Computed values

Compound; Functional; Shortest nearest-neighbor distance across the interface [angstrom]; Interfacial dipole [eV]
manganese arsenide (10-11) on top of zirconium disulfide (0001); r2SCAN+rVV10; 2.51; -1.82
tantalum carbide (100) on top of magnesium hydride (100); r2SCAN+rVV10; 1.88; -0.191